the (1 1 0) thortveitite-type Mg2As2O7 surface (C2/m) (5.2 Å thick film) was studied in PBE, where its E_surf equals 0.52 J/m2.
Within LDA, the (110) surface of Pb2SSe (P2/m) (7.4 Å film) (remark: doubtful: it includes the strain energy of another functional's geometry) is found to have an E_surf of 0.64 J/m2.
The (11-20) surface of ScIn3C3 (P-6m2) (7.6 Å film) was studied in PBEsol, where its E_surf equals -0.16 J/m2.
Within r2SCAN+D3(BJ), the (1 1 0) chalcopyrite GaCuSe2 surface (5.9 Å thick film) (remark: doubtful: it includes the strain energy of another functional's geometry) is found to have an E_surf of 0.56 J/m2.
Within RPBE, the (001) surface of karrooite (MgTi2O5) (Cmcm) (5.1 Å film) (remark: doubtful: it includes the strain energy of another functional's geometry) is found to have an E_surf of 0.98 J/m2.
the (1 0 0) Sc4YN5 surface (C2/m) (18.8 Å thick film) was studied in PET-OMat-S+D3(BJ) (machine-learned potential), where its E_surf equals 3.33 J/m2.
The (111) surface of Pd (Fm-3m) (6.8 Å film) was studied in EAM (force field), where its E_surf equals 1.22 J/m2. In the lab, Pd (fcc, Fm-3m) shows a mean surface energy of 2.1 J/m².
the (1 1 0) B19 AuTi surface (3.6 Å thick film) was studied in PBEsol, where its E_surf equals 1.85 J/m2.
the (0 0 1) EuO surface (Fm-3m) (5.1 Å thick film) was studied in PBE, where its E_surf equals 0.49 J/m2.
Within PBEsol, the (1 0 0) BeLiAs surface (P4/nmm) (7.5 Å thick film) (remark: doubtful: it includes the strain energy of another functional's geometry) is found to have an E_surf of 0.70 J/m2.
Within MACE-MPA-0 (machine-learned potential), the (10-10) Al5Mo surface (P6_322) (8.5 Å thick film) is found to have an E_surf of 1.93 J/m2.
the (0 1 0) ordered Ga0.75Al0.25As surface (Cm) (4.0 Å thick film) was studied in LDA, where its E_surf equals 0.65 J/m2.
Within r2SCAN, the (1 0 0) t-ZrO2 surface (7.2 Å thick film) (remark: doubtful: it includes the strain energy of another functional's geometry) is found to have an E_surf of 1.18 J/m2. Experiment gives ZrO2 (tetragonal, P42/nmc) a mean surface energy of 0.9 J/m² (powder, nanostructure, surface enthalpy, nanocrystalline, area from XRD crystallite size, oxide melt solution calorimetry).
Within LDA, the (1 0 0) Al4Sr surface (I4/mmm) (6.6 Å thick film) (remark: doubtful: it includes the strain energy of another functional's geometry) is found to have an E_surf of 1.01 J/m2.
the (0 1 0) NbTaO5 surface (P2_1/m) (9.6 Å thick film) was studied in PBEsol, where its E_surf equals 0.80 J/m2.
Within PBE, the (110) surface of Nb (Im-3m) (11.7 Å film) is found to have an E_surf of 2.09 J/m2. In the lab, Nb (Im-3m) shows a mean surface energy of 2.1 J/m² (high temperature, printed temperature unit doubtful).